Compound & Space group & Theory & Electron Drude lifetime τ$_{D}$ at T = 300 K from r2SCAN, with spin–orbit correction if any [fs] & ρ$_{ph}$(77 K) from Ziman's formula (r2SCAN, with any SOC correction) [micro-ohm cm] & Bare plasma frequency from the r2SCAN functional, after any correction for spin-orbit effects [eV] & (1/ρ)(dρ/dT) of the phonon-limited resistivity at 300 K in r2SCAN with any SOC correction [% per K] & Resistivity anisotropy ρ$_{max}$/ρ$_{min}$ (r2SCAN, with any spin-orbit correction) & Minimum over directions of the phonon-limited resistivity ρ at 300 K (r2SCAN, with SOC correction if any) [micro-ohm cm] \\
\hline
C14 SrMg2 & P63/mmc & r²SCAN & 16.9 & 3.71 & 3.57 & 0.359 & 1.15 & 21.75 \\